DFT (PBEsol) predicts that Sn3Si3C2Ge4 in Pmm2 (-2% biaxial strain in the (100) plane) has a density of states N(E) averaged over approximately EF ± 0.4 eV of 0.133 states/eV per atom, a strain-induced change in total energy of 5.130 meV/atom and an average of the two in-plane principal stresses (tension taken as positive) of -2.333 GPa. MACE-MPA-0 (machine-learned potential) predicts that orthorhombic ZrNb3O8 in No. 47 has an incompressibility of 214 GPa. PET-MAD-S 1.6 (machine-learned potential) predicts that CsSnIBr2 perovskite in No. 123 has a V/N of 42.2 A^3/atom. MACE-MPA-0 (machine-learned potential) gives monoclinic TiMoSi2 in No. 11 (remark: doubtful: it relaxed to a cell whose proportions differ from the given one's by over 8%) a lowest ω_opt(Γ) (< 0 if imaginary) of 119.1 1/cm. DFT (PBE) predicts that orthorhombic carborundum in No. 44 (-3% (001) biaxial strain) has a strain-induced change in total energy of 24.70 meV/atom and an average of the two in-plane principal stresses (tension taken as positive) of -12.19 GPa. DFT (PBE) gives cubic Sc2PtGa in No. 225 (remark: without LO-TO splitting) a highest phonon wavenumber at q = 0 (without LO–TO splitting) of 220 1/cm. DFT (PBE) predicts that trigonal WNb2 in No. 164 (+0.5% (0001) biaxial strain) has a density of states N(E) averaged over approximately EF ± 0.2 eV of 0.946 states/eV per atom, a strain-induced change in total energy of 0.570 meV/atom and an average of the two in-plane principal stresses (tension taken as positive) of 0.676 GPa. DFT (PBE) predicts that a sheet of SnPtSe4 (under an in-plane biaxial strain of +1.2%) has an electron affinity of 4.62 eV. PET-OMat-S (machine-learned potential) predicts that rhombohedral Ta5V2C6Si in No. 160 (remark: without LO-TO splitting) has a highest phonon wavenumber at q = 0 (without LO–TO splitting) of 665 1/cm. DFT (PBEsol) gives orthorhombic AuCuSn2 in No. 44 (-1% uniaxial strain parallel to [010]) a calculated band gap of 0.00 eV. DFT-LDA predicts that rhombohedral ordered Sn0.75Si0.25O2 in No. 148 (+2.4% (0001) biaxial strain) has a calculated band gap of 0.91 eV. revPBE gives orthorhombic ordered Sn0.5Ge0.5S0.5Se0.5 in No. 26 (remark: doubtful: it includes the strain energy of another functional's geometry) an E_form of -0.26 eV atom⁻¹. DFT (PBE) predicts that Ca6TiO8 in Fm-3m has an orientationally averaged effective hole mass (harmonic average) of 1.193 m₀. DFT (PBE) predicts that rhombohedral ordered InP0.6As0.4 in No. 160 has an E_form of -0.23 eV atom⁻¹. DFT (PBE) predicts that orthorhombic CaCo2CO in No. 69 (external pressure of 4 GPa) has a lattice constant a of 7.276 Å, a b-axis length of 8.604 Å, a cell length c of 8.735 Å, a ρ_calc of 4.518 g/cc, a nearest-neighbor distance averaged over all atoms of 1.984 Å and a minimum distance from Ca to its nearest neighbors of 2.911 Å. PET-OMat-S (machine-learned potential) predicts that hexagonal SrAuAs in No. 194 (-1.5% (10-10) biaxial strain) has a strain-induced change in total energy of 3.481 meV/atom and an average of the two in-plane principal stresses (tension taken as positive) of -1.504 GPa. DFT (PBEsol) gives AlCu in R-3m (on the lattice of NiCu) a density of states N(E) averaged over approximately EF ± 0.2 eV of 0.304 states/eV per atom and a ⟨vF⟩ of 7.227 10⁵ m/s. DFT-LDA gives tetragonal CoRuGeSi in No. 99 (-3% (110) biaxial strain) a density of states N(E) averaged over approximately EF ± 0.2 eV of 0.700 states/eV per atom, a ⟨vF⟩ of 2.337 10⁵ m/s, a strain-induced change in total energy of 35.61 meV/atom and an average of the two in-plane principal stresses (tension taken as positive) of -16.25 GPa. PET-OMat-S (machine-learned potential) gives orthorhombic NiCoB2 in No. 31 (remark: without LO-TO splitting) a highest phonon wavenumber at q = 0 (without LO–TO splitting) of 723 1/cm. DFT (PBE) predicts that tetragonal YOCl in P4/nmm (+1.12% shear strain between [001] and [100]) has a strain-induced change in total energy of 0.158 meV/atom and a shearing stress (τ) of 0.258 GPa. DFT (PBE) gives monoclinic Cu2PbZrSe4 in No. 6 (remark: doubtful: it includes the strain energy of another functional's geometry) an E_form of -0.62 eV atom⁻¹. DFT (PBEsol) predicts that wurtzite beryllium monosulfide (external pressure of 5 GPa) has an ε(0) of 7.1. GFN1-xTB (tight binding) gives a sheet of ordered MoSe1.75S0.25 (under an in-plane biaxial strain of +1%) a calculated band gap of 1.14 eV. WC predicts that anti-CdCl2-type dicesium oxide in No. 166 has an orientationally averaged effective hole mass (harmonic average) of 2.331 m₀. DFT (PBEsol) gives hexagonal Ba2Hf2P3Cl3 in No. 187 a V/N of 23.9 A^3/atom. DFT (PBE) gives tetragonal ordered In0.5Ga0.5P0.5As0.5 in No. 115 (-3.6% (110) biaxial strain) an εzz (z normal to the (110) plane) of 3.379 %. r2SCAN+D3(BJ) gives trigonal PbGe5C6 in No. 156 (at the lattice parameters of PbSi5C6) a calculated minimum vertical band gap of 1.649 eV. DFT (r2SCAN) predicts that monoclinic NaCr2S4 in No. 10 has a density of states N(E) averaged over approximately EF ± 0.2 eV of 0.452 states/eV per atom, a near-EF spin polarization of 87.94 % and a largest single-site spin moment (m_max) of 2.645 μ_B. DFT (r2SCAN) predicts that orthorhombic TiCr2NbO8 in No. 65 has a ρ_calc of 4.978 g/cc, a nearest-neighbor distance averaged over all atoms of 1.947 Å, a lattice constant a of 6.435 Å, a b-axis length of 6.473 Å, a cell length c of 5.970 Å and a mean distance between the chromium site and the 6 closest atoms of 1.946 Å. DFT (PBEsol) gives hexagonal InSn in No. 194 (-1% (11-20) biaxial strain) an average of the two in-plane principal stresses (tension taken as positive) of -0.406 GPa. DFT (PBE) gives trigonal HfW5CN5 in No. 156 a V/N of 10.6 A^3/atom. DFT (r2SCAN) gives tetragonal KLaHfO4 in No. 129 a calculated minimum vertical band gap of 3.980 eV.